DFT results

- brezinaite (Cr3S4) (space group C2/m), (001) surface, 5.4 Å film: PBE work function 5.34 eV
- delta-HfN, (001)-oriented surface, 4.5 Å film: PBE work function 2.82 eV [lab value: HfN (Fm-3m): work function 3.7 eV]
- tetragonal HfTaC$_{2}$ (space group P4/mmm, no. 123), (110)-oriented surface, 4.5 Å film: PBEsol work function 3.22 eV
- CrB-type CaSi, (001)-oriented surface, 9.7 Å film: LDA work function 3.64 eV
- beta-tin-type InSb (space group I$\bar{4}$m2, no. 119), (100)-oriented surface, 14.5 Å film: PW91 work function 4.23 eV [lab value: InSb (zinc blende, F-43m): work function 4.77 eV]
- Bi, (11$\bar{2}$0) slab, about 12 Å thick: PBE work function 4.24 eV
- orthorhombic AuGa (space group Pnma, no. 62), (001)-oriented surface, 6.3 Å film: r2SCAN work function 4.16 eV
- cubic NiSi$_{2}$ (space group Fm$\bar{3}$m, no. 225), (110)-oriented surface, 7.6 Å film: r2SCAN work function 4.62 eV [lab value: NiSi2 (Fm-3m): work function 5.03 eV]
- rhombohedral PtAu (space group R$\bar{3}$m, no. 166), (10$\bar{1}$0)-oriented surface, 4.1 Å film: PBE work function 5.54 eV
- monoclinic WIrO$_{4}$ (space group P2$_{1}$/c, no. 14), (001)-oriented surface, 5.2 Å film: r2SCAN work function 6.11 eV
- HfVSe4 (space group P2/m), sheet, 1 layer: r2SCAN+rVV10 work function 5.68 eV
- tetragonal Ru$_{2}$IrNi$_{2}$Al$_{5}$ (space group P4mm, no. 99), (110)-oriented surface, 8.4 Å film: PBEsol work function 4.88 eV
- Ba$_{2}$IrO$_{4}$, (001) slab, about 13 Å thick (on the ordered crystal's own axes), with Sr for the outermost Ba: r2SCAN work function 2.91 eV
- tetragonal ZrTi$_{4}$N$_{5}$ (space group I4/m, no. 87), (001)-oriented surface, 8.6 Å film: PBE work function 2.60 eV
- monoclinic CoNiSi$_{2}$ (space group P2$_{1}$, no. 4), (001)-oriented surface, 4.4 Å film: PW91 work function 4.63 eV
- monoclinic MgSb$_{2}$ (space group P2$_{1}$/m, no. 11), (010)-oriented surface, 6.0 Å film: PBEsol work function 4.06 eV
- Ta2RuCo (space group P4/mmm), (110) surface, 8.5 Å film: r2SCAN work function 4.51 eV
- NbFeCoSi (space group F-43m), (110) surface, 6.2 Å film: PBEsol work function 4.39 eV
- GeAsSe, indium-for-germanium substitution (site 2 of 2) in a sheet, 1 in 8: LDA work function 5.66 eV
- monoclinic Rb$_{2}$CaHfSe$_{4}$ (space group C2/m, no. 12), (010)-oriented surface, 6.1 Å film: PBEsol work function 3.77 eV
- MoNiSi (space group F-43m), (110) surface, 9.9 Å film: PBE work function 4.75 eV
- rhombohedral TaSiC$_{2}$ (space group R3m, no. 160), (11$\bar{2}$0)-oriented surface, 4.8 Å film: r2SCAN work function 4.44 eV
- L12 MgAg$_{3}$ (space group Pm$\bar{3}$m, no. 221), (111)-oriented surface, 7.1 Å film: r2SCAN work function 4.26 eV
- monoclinic Pt$_{2}$SeTe$_{3}$ (space group Cm, no. 8), (010)-oriented surface, 4.0 Å film: PBE work function 4.14 eV